Compound  Case  Theory  Remark  Result
H interstitial defect near the Al$_2$O$_3$–GaN(0001) interface  3.7 Å into amorphous Al$_2$O$_3$ from interface 1, Ga face (0001) of GaN against Al$_2$O$_3$, bonded to 1 O at charge +1 and to 2 Al at charge -1  HISS  one site in one model; a metastable level in HSE06; the same calculation in HSE06 missed its lab check  E$_t$ − E$_v$ (0/-1), GaN 1.21 eV
V_N near the interfaces of SiO$_2$ on polar-terminated GaN  GaN side of interface 1, the Ga-face (0001) of GaN facing SiO$_2$, 1.3 Å in, 4 Ga neighbours  r²SCAN  one site in one model; the defect moves or rebonds away from this site; includes a wider rearrangement of the stack; not converged with the cell's size; the same calculation in HSE06 missed its lab check  E$_t$ − E$_v$ (+3/+1), GaN 1.22 eV